We ran r2SCAN+rVV10 on CsLuCdTe3 (space group Cmcm) and found that its root-mean-square displacement of Cs along one axis at 298 K is 0.159 Å, its root-mean-square displacement of Lu along one axis at 298 K is 0.115 Å, its root-mean-square displacement of Cd along one axis at 298 K is 0.133 Å and its root-mean-square displacement of Te along one axis at 298 K is 0.117 Å. We ran r2SCAN on K₃BaCu₇S₆ (space group C2/m) and found that its root-mean-square displacement of K along one axis at 298 K is 0.133 Å, its root-mean-square displacement of Ba along one axis at 298 K is 0.118 Å, its root-mean-square displacement of Cu along one axis at 298 K is 0.127 Å and its root-mean-square displacement of S along one axis at 298 K is 0.107 Å. When Mg₃CdTe₄ (space group P-43m) is calculated with r2SCAN+rVV10, the root-mean-square displacement of Mg along one axis at 298 K is 0.146 Å, the root-mean-square displacement of Cd along one axis at 298 K is 0.153 Å and the root-mean-square displacement of Te along one axis at 298 K is 0.134 Å. We ran r2SCAN on Sc2TiO5 (space group Cmc21) and found that its root-mean-square displacement of Sc along one axis at 298 K is 0.063 Å, its root-mean-square displacement of Ti along one axis at 298 K is 0.064 Å and its root-mean-square displacement of O along one axis at 298 K is 0.080 Å.